rev-vdW-DF2 predicts that the reaction 1/2 [Cu(iPr-amd)]2(g) + 1/2 Al(CH3)3(g) → Cu(s) + 1/2 Al(iPr-amd)(CH3)2(g) + 1/2 HiPr-amd(g) + 1/4 C2H4(g) (HiPr-amd: N,N'-diisopropylacetamidine, iPr-amd: N,N'-diisopropylacetamidinate) (remark: this method missed its lab check, putting depositions too far uphill) has an electronic reaction energy of -1.11 eV, a reaction free energy with each gas at 1 bar (200 °C) of -1.31 eV, a reaction free energy with each gas at 1 bar (300 °C) of -1.35 eV and a reaction free energy with each gas at 1 bar (400 °C) of -1.40 eV.
RPBE//rev-vdW-DF2 gives the net reaction W(C6H6)2(gas) + 6 HCHO(gas) → W(solid) + 6 C2H2(gas) + 6 CO(gas) + 6 H2(gas) (remark: this method missed its lab check, putting depositions too far uphill) an electronic reaction energy of 12.44 eV, a reaction free energy with each gas at 1 bar (200 °C) of 3.07 eV, a reaction free energy with each gas at 1 bar (300 °C) of 1.44 eV and a reaction free energy with each gas at 1 bar (400 °C) of -0.21 eV.
RPBE//rev-vdW-DF2 predicts that the reaction Ir(acac)3(g) + 9 H2O(g) → Ir(s) + 15 CO(g) + 39/2 H2(g) (acac: acetylacetonate) (remark: this method missed its lab check, putting depositions too far uphill) has an electronic reaction energy of 20.56 eV, a reaction free energy with each gas at 1 bar (200 °C) of -0.13 eV, a reaction free energy with each gas at 1 bar (300 °C) of -3.47 eV and a reaction free energy with each gas at 1 bar (400 °C) of -6.85 eV.
RPBE//rev-vdW-DF2 gives the reaction MoH2Cp2(g) + 4 Si2Cl6(g) → MoSi2(s) + 6 SiCl4(g) + 14/3 C2H2(g) + 2/3 CH4(g) (remark: this method missed its lab check, putting depositions too far uphill) an electronic reaction energy of 6.20 eV, a reaction free energy with each gas at 1 bar (200 °C) of 1.34 eV, a reaction free energy with each gas at 1 bar (300 °C) of 0.42 eV and a reaction free energy with each gas at 1 bar (400 °C) of -0.50 eV.
r2SCAN+rVV10//rev-vdW-DF2 gives the reaction 1/2 [CoCl2]2(g) + 5/2 SiH4(g) → CoSi2(s) + 1/2 SiCl4(g) + 5 H2(g) (remark: this method missed its lab check, putting depositions too far uphill) an electronic reaction energy of -3.48 eV, a reaction free energy with each gas at 1 bar (200 °C) of -4.54 eV, a reaction free energy with each gas at 1 bar (300 °C) of -4.73 eV and a reaction free energy with each gas at 1 bar (400 °C) of -4.94 eV.
rev-vdW-DF2 gives the reaction 5 TiCpCl3(g) + 7 SiH3N(CH3)2(g) → Ti5Si3(s) + 4 cyclo[CH(SiH3)CHCHCHCH](g) + CpH(g) + 7 CH3NCH2(g) + 15 HCl(g) (remark: this method missed its lab check, putting depositions too far uphill) an electronic reaction energy of 27.84 eV, a reaction free energy with each gas at 1 bar (200 °C) of 16.53 eV, a reaction free energy with each gas at 1 bar (300 °C) of 14.48 eV and a reaction free energy with each gas at 1 bar (400 °C) of 12.43 eV.
r2SCAN+rVV10//rev-vdW-DF2 gives the reaction ZrCpCl3(g) + Si2H6(g) → ZrSi2(s) + CpH(g) + H2(g) + 3 HCl(g) (remark: this method missed its lab check, putting depositions too far uphill) an electronic reaction energy of 3.46 eV, a reaction free energy with each gas at 1 bar (200 °C) of 1.79 eV, a reaction free energy with each gas at 1 bar (300 °C) of 1.45 eV and a reaction free energy with each gas at 1 bar (400 °C) of 1.12 eV.
rev-vdW-DF2 predicts that the reaction Ru(hfac)2(CO)2(g) + 6 N2O(g) → Ru(s) + 5 CF2O(g) + 7 CO(g) + 6 N2(g) + 2 HF(g) (hfac: hexafluoroacetylacetonate) (remark: this method missed its lab check, putting depositions too far uphill) has an electronic reaction energy of -6.24 eV, a reaction free energy with each gas at 1 bar (200 °C) of -17.46 eV, a reaction free energy with each gas at 1 bar (300 °C) of -19.57 eV and a reaction free energy with each gas at 1 bar (400 °C) of -21.68 eV.
RPBE//rev-vdW-DF2 gives the reaction 1/2 [CoCl2]2(g) + 1/2 Si2H6(g) → Co(s) + SiCl2(g) + 3/2 H2(g) (remark: this method missed its lab check, putting depositions too far uphill) an electronic reaction energy of -0.54 eV, a reaction free energy with each gas at 1 bar (200 °C) of -1.39 eV, a reaction free energy with each gas at 1 bar (300 °C) of -1.54 eV and a reaction free energy with each gas at 1 bar (400 °C) of -1.70 eV.
r2SCAN+rVV10//rev-vdW-DF2 gives the reaction Mo(C6H6)2(g) → Mo(s) + C6H6(g) + 3 C2H2(g) (remark: this method missed its lab check, putting depositions too far uphill) an electronic reaction energy of 6.00 eV, a reaction free energy with each gas at 1 bar (200 °C) of 3.22 eV, a reaction free energy with each gas at 1 bar (300 °C) of 2.69 eV and a reaction free energy with each gas at 1 bar (400 °C) of 2.16 eV.
RPBE//rev-vdW-DF2 predicts that the reaction Ti(CH3)2Cp2(g) + 12 H2(g) + 2 SiH4(g) → TiSi2(s) + 12 CH4(g) (remark: this method missed its lab check, putting depositions too far uphill) has an electronic reaction energy of -14.89 eV, a reaction free energy with each gas at 1 bar (200 °C) of -11.30 eV, a reaction free energy with each gas at 1 bar (300 °C) of -11.02 eV and a reaction free energy with each gas at 1 bar (400 °C) of -10.70 eV.
optB88-vdW//rev-vdW-DF2 predicts that the reaction Hf(N(CH3)2)4(g) + 1/2 Si2H6(g) → HfSi(s) + 4 CH3NCH2(g) + 7/2 H2(g) (remark: this method missed its lab check, putting depositions too far uphill) has an electronic reaction energy of 5.11 eV, a reaction free energy with each gas at 1 bar (200 °C) of 0.63 eV, a reaction free energy with each gas at 1 bar (300 °C) of -0.16 eV and a reaction free energy with each gas at 1 bar (400 °C) of -0.95 eV.
RPBE//rev-vdW-DF2 predicts that the reaction Ni(iPr-amd)2(g) + 1/2 [Al(N(CH3)2)3]2(g) → NiAl(s) + 2 CH3CH(CH3)NC(CH3)NC(CH3)CH3(g) + 3/2 HN(CH3)2(g) + 3/2 CH3NCH2(g) + H2(g) (iPr-amd: N,N'-diisopropylacetamidinate) (remark: this method missed its lab check, putting depositions too far uphill) has an electronic reaction energy of 1.05 eV, a reaction free energy with each gas at 1 bar (200 °C) of -3.19 eV, a reaction free energy with each gas at 1 bar (300 °C) of -3.97 eV and a reaction free energy with each gas at 1 bar (400 °C) of -4.74 eV.
rev-vdW-DF2 gives the reaction 9 Cu(P(CH3)3)(acac)(g) + 13 Al(C2H5)3(g) → Cu9Al4(s) + 9 Al(C2H5)2(acac)(g) + 9 P(CH3)3(g) + 21 C2H4(g) + 21/2 H2(g) (acac: acetylacetonate) (remark: this method missed its lab check, putting depositions too far uphill) an electronic reaction energy of -5.41 eV, a reaction free energy with each gas at 1 bar (200 °C) of -23.95 eV, a reaction free energy with each gas at 1 bar (300 °C) of -27.16 eV and a reaction free energy with each gas at 1 bar (400 °C) of -30.33 eV.
r2SCAN+rVV10//rev-vdW-DF2 gives the reaction Ni(iPr-dad)2(g) + Si2H6(g) → NiSi2(s) + 2 iPr-dad(g) + 3 H2(g) (iPr-dad: 1,4-diisopropyl-1,4-diazabutadiene) (remark: this method missed its lab check, putting depositions too far uphill) an electronic reaction energy of -0.63 eV, a reaction free energy with each gas at 1 bar (200 °C) of -2.78 eV, a reaction free energy with each gas at 1 bar (300 °C) of -3.19 eV and a reaction free energy with each gas at 1 bar (400 °C) of -3.59 eV.
RPBE//rev-vdW-DF2 gives the reaction 19 W(s) + W((CH3)3CN)2(N(CH3)2)2(g) → 4 W2N(s) + 12 WC(s) + 15 H2(g) (remark: this method missed its lab check, putting depositions too far uphill) an electronic reaction energy of 2.72 eV, a reaction free energy with each gas at 1 bar (200 °C) of -7.97 eV, a reaction free energy with each gas at 1 bar (300 °C) of -9.46 eV and a reaction free energy with each gas at 1 bar (400 °C) of -10.97 eV.